Simulation summary

GaAl2InAsP3 (Pm) | PET-MAD-S 1.6 (machine-learned potential) | lowest q = 0 optical phonon frequency ν_opt (minus sign if imaginary): 64.57 cm^-1
Zn4Mg2Se4STe (P1) | PBEsol | lowest q = 0 optical phonon frequency ν_opt (minus sign if imaginary): 51.99 cm^-1 | orientationally averaged electronic relative permittivity εr,∞: 6.450 | directionally averaged long-wavelength refractive index: 2.540
Mg5ZnO6 (P4/mmm), at 4.5 GPa | PBEsol | lowest q = 0 optical phonon frequency ν_opt (minus sign if imaginary): 120.8 cm^-1 | average κL at 300 K: 26.09 W/m-K | κph(300 K) perpendicular to the c axis: 30.56 W/m-K | κL,c(300 K): 17.15 W/m-K | mean κ_lat of the monoisotopic crystal at T = 300 K: 27.76 W/m-K
AlInMgO4 (Imma) | HSE06 | lowest q = 0 optical phonon frequency ν_opt (minus sign if imaginary): 110.1 cm^-1
Al4CuRh3 (P4/mmm) | MACE-MPA-0 (machine-learned potential) | lowest q = 0 optical phonon frequency ν_opt (minus sign if imaginary): 83.76 cm^-1
LiRbBr2 (R-3m) | LDA | lowest q = 0 optical phonon frequency ν_opt (minus sign if imaginary): 77.36 cm^-1 | orientationally averaged electronic relative permittivity εr,∞: 3.206 | directionally averaged long-wavelength refractive index: 1.791 | refractive index difference ne − no: 0.028
In4PdNiCa2 (Amm2) | r2SCAN | lowest q = 0 optical phonon frequency ν_opt (minus sign if imaginary): 73.19 cm^-1
A15 Ta3Au (Pm-3n), -0.5% uniaxial strain along [001] | r2SCAN | lowest q = 0 optical phonon frequency ν_opt (minus sign if imaginary): 75.80 cm^-1